First-principles data

crystal	space group	system	method	theoretical largest energy gap near the Fermi level [eV]	theoretical E_LUMO − E_HOMO [eV]	total magnetic moment per cell [μ_B]	maximum spin magnetic moment on a single atom [μ_B]
CdZnO2	P3m1	Mn substituting for Zn (site 2 of 3), 1 in 9	PBE0	1.225	1.225	4.999	4.497